DFT results

1. MnB₂ (P6/mmm): hybrid DFT (HSE06) (remark: not the ground state; doubtful: it includes the strain energy of another functional's geometry) energy of formation -0.01 eV per atom [measured: formation enthalpy = -94.14 kJ/mol (298 K)]
2. CoNi₃Se₂S₂ (P4̄2m), 2/2 superlattice: PET-OMat-S (machine-learned potential) energy of formation -0.30 eV per atom
3. AgScS2 (I-42d): rSCAN (remark: doubtful: it includes the strain energy of another functional's geometry) energy of formation -1.32 eV per atom
4. HfFeIr₂Co₂Al₂ (P4̄m2): DFT (PBEsol) energy of formation -0.56 eV per atom
5. Ta₂NiIrP₂ (P2₁/m), 4/4 superlattice: MACE-MPA-0 (machine-learned potential) energy of formation -0.71 eV per atom
6. HfPdNiGa (F4̄3m): OFR2 energy of formation -0.61 eV per atom
7. CaPd₂GeSi (I4mm): hybrid DFT (HSE06) energy of formation -0.83 eV per atom
8. Pt₆AgAu (P4/mmm), 1/1 superlattice: DFT (PBEsol) energy of formation 0.04 eV per atom
9. ordered ScZr₁.₅Ti₁.₅P₂ (Pmm2), 1/1 superlattice: PET-OMAD-S (machine-learned potential) energy of formation -1.13 eV per atom
10. Sr₂LiCuP₂ (Pmm2), 2/2 superlattice: PET-OMat-S (machine-learned potential) energy of formation -0.86 eV per atom
11. ordered AlGaSe₁.₅S₀.₅Te (Pm), 2/2 superlattice: DFT (PBEsol) energy of formation -0.61 eV per atom
12. Ta₃Ag (P4/mmm): DFT (PBEsol) energy of formation 0.19 eV per atom
13. ordered Ba₀.₅Sr₀.₅Zn₂Bi₂ (P4/mmm), 1/1 superlattice: SG4 (remark: doubtful: it includes the strain energy of another functional's geometry) energy of formation -0.34 eV per atom
14. CuHg₂GaSe₂S₂ (Cm), 2/2 superlattice: GAM energy of formation -0.21 eV per atom
15. Y3Ru2Cd (P4/mmm): WC (remark: doubtful: it includes the strain energy of another functional's geometry) energy of formation -0.38 eV per atom
16. Ca₂PdIrIn (Pmmn), 2/2 superlattice: SOGGA11 (remark: doubtful: it includes the strain energy of another functional's geometry) energy of formation -0.54 eV per atom